## hydroxylated monoclinic HfO2(-111), with 2.3 terminal OH and 2.3 bridging OH per nm², N atom (bonded to H, N and C; donating an H bond to O) of intact adsorbed benzotriazole, coverage 0.76 per nm²
r2SCAN ΔSCF on r2SCAN+rVV10 geometries results
remark: its lab check passed, but had no case like this
N 1s XPS peak position on a binding-energy scale zeroed at the adsorbate-free surface's vacuum level and calibrated with one measured line: 405.88 eV

## Ge-doped GaAs (F-43m, 6.9×10²⁰ cm⁻³, 3.12% of Ga sites substituted), neutral dopants on a regular lattice, r2SCAN cell of the dopant-free crystal, SOC off
DFT (r2SCAN) results
remark: not checked against measurements
Fermi energy measured from the bottom of the conduction band for rigid filling of the undoped host bands with as many electrons: 0.747 eV
D(EF) for rigid bands of the pure host at matched electron density: 3.3e+21 per eV per cm³

## dried amorphous SiO2, with strained, exposed Si and 1.4 free OH per nm², N atom (in C2H6N; bonded to 2 C, and to Si of the surface) of reacted Ta(NMe2)5 (split into C8H24N4Ta (on O) and C2H6N (on Si)), coverage 0.69 per nm²
PBEsol ΔSCF on r2SCAN+rVV10 geometries results
remark: not checked against measurements; one small patch, and a learned potential made the glass; the surface is metastable, as it has a lower form; other products may be lower
core-level N 1s binding-energy shift (relative to N bonded to 2 C and Ta in gaseous Ta(NMe2)5, the mean over its unlike such atoms): 1.59 eV

## amorphous In-Ga-Zn oxide (In:Ga:Zn = 4:1:1), Zn atom (neighbours O at 1.91, 1.94, 2.05 and 2.08 Å; H at 1.99 Å; nearest metal In at 2.99 Å; 1.99 Å from the defect) at interstitial H (charge 0; as H on metal; nearest metals Zn at 2.0 Å, In at 2.2 Å, Zn at 2.6 Å, In at 2.8 Å and In at 3.1 Å)
LAK on r2SCAN geometries results
remark: a learned potential made the glass; the structure isn't a minimum in HSE06; the isotropic part lacks core polarization; this form is never the stable one in HSE06
isotropic ⁶⁷Zn hyperfine coupling constant: -43.9 MHz
smallest-magnitude ⁶⁷Zn A-tensor principal component: -38.5 MHz
principal value of A(⁶⁷Zn) with the second-largest magnitude: -41.1 MHz
⁶⁷Zn HFC tensor principal value of greatest magnitude: -52.1 MHz

## orthorhombic (Pca2_1) Hf0.5Zr0.5O2(001) ferroelectric capacitor with Mo(110) electrodes at zero bias, 8 cation planes thick, ordered alloy, bcc Mo strained to fit the film, abrupt single-domain model, polarization counted from cubic fluorite, with 1 O removed for each outermost cation at its top interface, polarized toward the top interface
TASK on r2SCAN+rVV10 geometries results
remark: not checked against measurements
Φn(top interface) − Φn(stoichiometric top interface): -1.19 eV

## gaseous ZnCl2(OMe2)
PBE0-D3(BJ) results
dipole moment: 5.43 D
energy of the highest occupied molecular orbital: -8.37 eV
calculated frontier orbital energy gap: 7.57 eV
zero-point energy (ZPE): 221.5 kJ/mol
S⦵(298 K): 407 J/(mol K)
harmonic wavenumber of the most intense infrared absorption: 945 1/cm

## freestanding (010)-oriented monoclinic ZrO2 (P21/c) thin film with a thickness of 6 cation layers, 2 × (O → NH) per face per cell, cell area 27 Å²
r2SCAN+rVV10 results
remark: not checked against measurements
cation layer 1–2 spacing (surface layer = 1, avg. of both sides): 2.290 Å
cation layer 2–3 spacing (surface layer = 1, avg. of both sides): 2.656 Å
cation layer 3–4 spacing (surface layer = 1, avg. of both sides): 2.604 Å

## the reaction SiIOH* → SiOH* + I* on Ru/Si-terminated CsCl-type RuSi(110)
optB88-vdW//rev-vdW-DF2 results
remark: not checked against measurements
ΔEr (each adsorbed species calculated separately): -0.32 eV

## HfO2:Zr in the polar orthorhombic phase at 75% cation substitution, the dopants filling adjacent (010) cation planes in turn, Zr24Hf8O64 cell at its equilibrium lattice parameters
r2SCAN+rVV10 results
remark: not checked against measurements
bulk modulus (Voigt–Reuss–Hill average): 217 GPa
Hill-averaged shear modulus: 113 GPa

## BN adsorbed on the Si-terminated C54 TiSi2(111) surface
optB88-vdW//rev-vdW-DF2 results
remark: the same calculation in rev-vdW-DF2 missed its lab check; the surface itself rearranges
energy of formation from BH3(g), NH3(g) and H2(g): -0.97 eV

## monoclinic Ga2O3 (C2/m, no. 12), β-Ga2O3 type, a > c > b, monoclinic angle 104°, [10-1] tension, other stress components relaxed
RPBE results
true tensile stress at 1% strain: 1.71 GPa
true tensile stress at 2.5% strain: 4.06 GPa
true tensile stress at 5% strain: 7.45 GPa
true tensile stress at 6.2% strain: 8.75 GPa
true tensile stress at 7.5% strain: 9.28 GPa
true tensile stress at 8.1% strain: 9.13 GPa

## HfCl4 adsorbate on the clean (111) surface of platinum, molecularly adsorbed at 0.94 per nm²
rev-vdW-DF2 results
remark: the same calculation in r2SCAN+rVV10 missed its lab check
Ead (negative values indicate attraction to the surface): -1.57 eV